Task: estimate the DFT (r2SCAN) result for an O atom (bonded to 2 Ga and 2 Zn; 3.32 Å from the defect) at interstitial H (charge -1; as H on metal; nearest metals Ga at 1.6 Å, In at 2.5 Å, In at 2.8 Å, In at 3.1 Å and Ga at 3.2 Å) in amorphous InGaZnO4 (a-InGaZnO4) (remark: not checked against measurements; a learned potential made the glass; usually not the lowest form at this charge; without the cell's charged background, about 0.2 eV higher per unit of positive charge; with the core hole its sign may differ).
Answer: initial-state O 1s core-level shift (CLS) from the mean O binding energy in the defect-free film -0.04 eV and ΔEB(O 1s, initial state) with respect to the same site in the defect-free cell -0.05 eV